Computed values

Tl2ThCl6 (C2/c) was studied in HSE06 with spin-orbit coupling, where its excess of the least direct gap over the band gap with spin-orbit coupling in HSE06 equals 0.08 eV.
tetragonal BiOI (P4/nmm) was studied in HSE06 with spin-orbit coupling, where its excess of the least direct gap over the band gap with spin-orbit coupling in HSE06 equals 0.09 eV.
Na5Te3 (I4/m) was studied in HSE06 with spin-orbit coupling, where its excess of the least direct gap over the band gap with spin-orbit coupling in HSE06 equals 0.15 eV.
Cs2GeI2Br4 (P4/mmm) was studied in HSE06 with spin-orbit coupling, where its excess of the least direct gap over the band gap with spin-orbit coupling in HSE06 equals 0.00 eV.
Within HSE06 with spin-orbit coupling, Ca2NI (P63/mmc) is found to have an excess of the least direct gap over the band gap with spin-orbit coupling in HSE06 of 0.04 eV.